Simulation summary

NiAs-type IrSn, (10-11)-oriented surface, outermost layer Ir, subsurface Sn by r2SCAN → work function 4.68 eV
Fe5Al8 [I-43m], (211) surface, ending in half a plane of Al over FeAl by r2SCAN → work function 4.22 eV
orthorhombic V5Si [Cmmm], (110)-oriented surface, outermost layer V, subsurface V and V by r2SCAN → work function 3.90 eV
Sr2NiO4 [Fd-3m], (210) surface, ending in O over Sr2O2 by r2SCAN → work function 3.95 eV
rhombohedral Zr5Sn2C3 [R-3m], (10-11)-oriented surface, outermost layer Zr, subsurface C, Sn, Zr and Zr by r2SCAN → work function 3.32 eV
tetragonal SrCa2LaIr [P4/mmm], (100)-oriented surface, outermost layer SrCa, subsurface CaLaIr by r2SCAN → work function 2.53 eV
tetragonal HoZrSb [I4/mmm], (101)-oriented surface, outermost layer Ho, subsurface Zr by r2SCAN+rVV10 → work function 3.49 eV
orthorhombic Zr3AsN [Cmcm], (001)-oriented surface, outermost layer a half layer of ZrAs, subsurface Zr by r2SCAN → work function 3.78 eV